Calculated properties

Within DFT-PBEsol, a single P adatom on monolayer MoTe2 (remark: not checked against measurements) is found to have a ΔE_ads from the free atom (negative = exothermic) of -0.952 eV.